MgPt4Sn (I4/mmm) | PBEsol | modulus of elasticity in shear: 34 GPa | Young's modulus E: 89 GPa
Cu4Be (P4/mmm) | r²SCAN | mass per unit volume: 8.15 g cm⁻³ | E_hull (compound itself excluded from the hull): 8 meV per atom | density of states at the Fermi energy: 0.27 per eV per atom
Ni4Co4Ga3O16 (P-4m2) | r²SCAN | calculated Eg: 0.0 eV
RbCu(SH)2 (C2) | r²SCAN | formation enthalpy: -0.5 eV atom⁻¹
Rb3VSe4 (Pnma), (230) surface | r²SCAN+rVV10 (remark: perhaps lowered by a distortion) | E_surf: 0.3 J/m2
Ca9Y2O12 (Cmcm) | HSE06 | calculated Eg: 5.2 eV
TiTaAuN (P-3m1) | PBEsol | bulk elastic modulus: 215 GPa
CaCdO2 (Pnma) | HSE06 | net magnetization: 0.0 μB/atom
TlTmHfSe4 (P-1) | HSE06 (remark: 4f levels left out) | calculated Eg: 1.6 eV
Ba16LaCu7TaTe7O48 (Cmmm) | r²SCAN+U | mass per unit volume: 6.87 g cm⁻³ | E_hull (compound itself excluded from the hull): 18 meV per atom
Dy2O2I (P-3m1) | r²SCAN+rVV10 | modulus of elasticity in shear: 41 GPa | Young's modulus E: 105 GPa
NdMnTi2O6 (P42/nmc) | r²SCAN (remark: 4f moments left out; the magnetic order is undecided) | net magnetization: 0.1 μB/atom